Crystal & Space group & System & Method & Remark & E$_f$ [eV] \\
\hline
LiCaSb & Pnma, no. 62 & neutral Li vacancy, 24-atom cell, μ$_i$ = μ$_i$(pure element) & HSE06 & doubtful: it includes the strain energy of another functional's geometry & 1.84 \\
ScTiN & Pnma, no. 62 & neutral N vacancy, 24-atom cell, μ$_i$ = μ$_i$(pure element) & r2SCAN & - & 4.80 \\
YCu$_6$O$_8$Cl & Fm$\bar{3}$m, no. 225 & neutral interstitial Y, 32-atom cell, μ$_i$ = μ$_i$(pure element) & HSE06 & doubtful: it includes the strain energy of another functional's geometry & -5.52 \\
LiYS$_2$ & I4$_1$/amd, no. 141 & neutral O in an interstitial position, 32-atom cell, μ$_i$ = μ$_i$(pure element) & PBEsol & - & -1.14 \\
CsMg$_4$As$_3$ & P4/mmm, no. 123 & neutral interstitial Cs, 32-atom cell, μ$_i$ = μ$_i$(pure element) & LAK & doubtful: it includes the strain energy of another functional's geometry & 3.13 \\
KP2BiSe6 & P21 & neutral Se vacancy (site 2 of 6), 40-atom cell, from the pure elements & LDA & doubtful: it includes the strain energy of another functional's geometry & 0.75 \\
YPd$_9$In$_2$ & P4/mmm, no. 123 & neutral In vacancy, 24-atom cell, μ$_i$ = μ$_i$(pure element) & PBEsol & - & 3.63 \\
Pd$_3$Ni$_3$Ag$_2$Sn$_4$ & P2/m, no. 10 & neutral Pd vacancy (14-fold site), 24-atom cell, μ$_i$ = μ$_i$(pure element) & SevenNet-0 (machine-learned potential) & - & 0.71 \\
NaTlS$_3$ & Cm, no. 8 & neutral Na vacancy, 30-atom cell, μ$_i$ = μ$_i$(pure element) & PET-OMat-S (machine-learned potential) & - & 2.02 \\
ScBiSe & P4/nmm, no. 129 & neutral O in an interstitial position, 24-atom cell, μ$_i$ = μ$_i$(pure element) & LDA & doubtful: it includes the strain energy of another functional's geometry & -4.25 \\
TiIrCo6 & P4/mmm & neutral Co vacancy (next to 8 Co and 4 Ir), 32-atom cell, from the pure elements & SevenNet-l3i5 (machine-learned potential) & - & 1.27 \\
ordered Sn$_{0.25}$Ge$_{0.75}$Se$_{0.25}$Te$_{0.75}$ & R3m, no. 160 & neutral Ge vacancy (site 3 of 3), 32-atom cell, μ$_i$ = μ$_i$(pure element) & r2SCAN & - & 0.20 \\
SrZnBiSb & C2/m, no. 12 & neutral Sb-on-Bi antisite, 32-atom cell, μ$_i$ = μ$_i$(pure element) & r2SCAN & - & -0.16 \\
CaLa$_9$Y$_2$ & P4/mmm, no. 123 & neutral Ca-on-La antisite (site 1 of 4), 24-atom cell, μ$_i$ = μ$_i$(pure element) & r2SCAN & - & -0.03 \\
NbCo$_4$Au & F$\bar{4}$3m, no. 216 & neutral Au-on-Nb antisite, 24-atom cell, μ$_i$ = μ$_i$(pure element) & HSE06 & doubtful: it includes the strain energy of another functional's geometry & -0.52 \\
BaGa$_2$Se$_2$Te$_2$ & Cccm, no. 66 & neutral Te vacancy, 42-atom cell, μ$_i$ = μ$_i$(pure element) & PET-MAD-S 1.6 (machine-learned potential) & - & 2.57 \\
ScNiZn$_3$ & Pm$\bar{3}$m, no. 221 & neutral interstitial Zn, 30-atom cell, μ$_i$ = μ$_i$(pure element) & optB86b-vdW & doubtful: it includes the strain energy of another functional's geometry & 0.89 \\
SrMg$_2$ScAu$_4$ & R$\bar{3}$m, no. 166 & neutral Sr vacancy, 32-atom cell, μ$_i$ = μ$_i$(pure element) & PBEsol & - & 3.33 \\
NiSe$_2$V$_2$O$_{10}$ & P$\bar{1}$, no. 2 & neutral O vacancy (site 5 of 5), 30-atom cell, μ$_i$ = μ$_i$(pure element) & SCAN+rVV10 & doubtful: it includes the strain energy of another functional's geometry & 3.62 \\
TiRhPdGa & I$\bar{4}$m2, no. 119 & neutral Ti-on-Ga antisite, 32-atom cell, μ$_i$ = μ$_i$(pure element) & HSE06 & doubtful: it includes the strain energy of another functional's geometry & 1.31 \\
ordered TaW$_{0.5}$Mo$_{0.5}$Se$_4$ & P1, no. 1 & neutral Mo-on-Se antisite (site 7 of 8), 24-atom cell, μ$_i$ = μ$_i$(pure element) & rVV10 & - & 3.69 \\
ScPt$_3$Al$_2$ & P6$_3$/mmc, no. 194 & neutral Sc-on-Al antisite, 48-atom cell, μ$_i$ = μ$_i$(pure element) & MACE-MPA-0 (machine-learned potential) & - & 0.14 \\
Ca2Pd4CuAs3 & P-4m2 & neutral Pd vacancy (site 1 of 3), 30-atom cell, from the pure elements & HSE06 & doubtful: it includes the strain energy of another functional's geometry & 1.44 \\
Sr2Rh3PtGa4 & P-4m2 & neutral Rh vacancy (5-fold site), 30-atom cell, from the pure elements & rev-vdW-DF2 & doubtful: it includes the strain energy of another functional's geometry & 1.27 \\